First-principles data

Formula & System & Theory & Result \\
\hline
the transition state of the gas-phase reaction Mo(MeCp)(CO)(NO) + SiF(OH)(OSiH3)2 → MoH(OSiF(OSiH3)2)(MeCp)(CO)(NO) & singlet path; second reactant: a molecular model of a silanol beside a fluoride; surface modeled: silica & ωB97X-D3(BJ) & H-O distance (breaking bond) 1.37 Å; MBO of the breaking H–O bond 0.28; length of the developing molybdenum–hydrogen bond 1.75 Å; Mayer bond order of the incipient Mo···H bond 0.46; length of the developing molybdenum–oxygen bond 2.15 Å; Mayer bond order of the incipient Mo···O bond 0.42 \\
pre-reactive complex of WO$_{2}$Cl$_{2}$ and HCOOH in their gas-phase addition to form WO(HCOO)(OH)Cl$_{2}$ & multiplicity = 1 & ωB97X-D3(BJ) & H-O internuclear distance for the bond broken in going from reactants to products 1.00 Å; Mayer bond order for the hydrogen–oxygen bond that undergoes cleavage in the reaction 0.89; W–O separation for the bond created by the reaction 2.40 Å; Mayer bond index of the W-O bond that the reaction creates 0.24; H–O separation for the bond created by the reaction 1.70 Å; Mayer bond index of the H-O bond that the reaction creates 0.10 \\